When K4Ba4Hg4Bi3Sb [P-43m] is calculated with SevenNet-l3i5 (machine-learned potential), the B0 is 20 GPa.
We ran DFT-PBEsol on ordered CaAs0.25P1.75 [Cm] (remark: doubtful: the cells may differ in a second way, such as a distortion that only some of them made, so their differences needn't come from the stated change) and found that its B0 is 58 GPa.
When Mg3Se2S [Pm] is calculated with PET-OMAD-S+D3(BJ) (machine-learned potential), the B0 is 51 GPa.
When LaPtNi4 [Cmmm] is calculated with DFT-PBEsol, the B0 is 165 GPa.